Computed values

GGA-PBEsol gives Rb3NbO8 (space group I-42m) (on the lattice of K3NbO8) a mean distance to the nearest neighbour of 1.829 Å and a mean distance from the Rb site to its first shell of neighbours of 2.914 Å. GGA-PBEsol gives Co6 Fe1 Pt1 (space group P4/mmm, No. 123) (+3.6% shear strain between [001] and [100]) a mean distance to the nearest neighbour of 2.439 Å, a shortest distance from Co to its first shell of neighbours of 2.411 Å and a longest distance from Co to its first shell of neighbours of 2.597 Å. GGA-PBE predicts that a freestanding sheet of Cd2 Cl1 P1 (+0.8% uniaxial strain in its plane, at right angles to a shortest lattice vector) has a mean distance to the nearest neighbour of 2.565 Å, a height between the outermost atoms of 3.809 Å, a shortest distance from Cl to its first shell of neighbours of 2.769 Å, a longest distance from Cl to its first shell of neighbours of 2.801 Å and a transverse strain in the plane of -0.623 %. GGA-PBEsol predicts that Ge5 Si3 Sn2 (space group Cm, No. 8) (+2.4% biaxial strain in the (100) plane, other dimensions held) has a mean distance to the nearest neighbour of 2.490 Å, a shortest distance from Si to its first shell of neighbours of 2.441 Å and a longest distance from Si to its first shell of neighbours of 2.622 Å.